Simulation summary

SnSr (space group Cmcm) was studied in SG4, where its DOS within ~0.2 eV of E_F equals 0.507 states/eV per atom and its average Fermi velocity equals 4.160 10⁵ m/s.